Computed values

compound	symmetry	case	method	remark	average electron effective mass [m₀]	experimental value
tin(IV) oxide	I4/m	+1.6% strain applied along the [001] axis	DFT-PBE	-	0.29	unstrained SnO2 (P42/mnm): electron mass 0.3 m_e (density-of-states)
SnSiO4	C2	-	DFT-PBE	-	0.66	-
YSc2Ga3N6	P3m1	at 6 GPa	DFT-PBEsol	-	0.39	-
PbAg$_2$GeTe$_4$	Ama2	-	optB88-vdW	-	0.61	-
anhydrite (anhydrous calcium sulfate)	-	-0.8% strain applied along the [100] axis	DFT-PBEsol	-	0.52	-
MnTiCa$_2$O$_6$	Fm$\bar{3}$m	-	DFT-PBE	not the ground state	0.52	-
In$_2$Zn$_2$MgO$_6$	R3m	(0001) in-plane biaxial strain of +2.4%, no out-of-plane cell relaxation	DFT-PBE	-	0.16	-
AlGa$_2$P$_3$	I$\bar{4}$m2	-	DFT (LDA)	doubtful	0.35	-
ceria (ceric oxide)	Fm$\bar{3}$m	(111) biaxial strain, ε = -1%	MS2	doubtful	3.32	-
PbSnO$_2$	Cm	-	rev-vdW-DF2	-	0.33	-
Al$_2$InF$_9$	P4/mmm	-	DFT-PBEsol	-	0.67	-
hexagonal Y2O2S	P-3m1	-	DFT-PBEsol	-	0.65	-
ordered Sn$_{0.5}$Si$_{0.5}$C	P3m1	ordered P3m1 structure with 38% unlike-atom pairs	DFT-PBE	-	0.39	-
ordered Cd$_{0.5}$Mg$_{0.5}$S$_{0.5}$Se$_{0.5}$	P3m1	-	vdW-DF	-	0.16	-
Zr2SSe3	-	sheet	rev-vdW-DF2	doubtful	0.42	-
strontium metaplumbate	I4/mcm	-	LAK	-	0.23	-